PBEsol run on Ga2 Mn2 Si1 (P-3m1, No. 164), (10-10) face, t_film = 10.4 Å finished: work function = 4.50 eV
r2SCAN run on CuGa3As2Se2 (P-4m2), Bi substituting for As, 1 in 8 finished: lattice constant a = 4.017 Å, lattice constant c = 11.31 Å, mean distance from the doped site to its 4 nearest neighbours = 2.630 Å, change in volume per atom = 2.294 %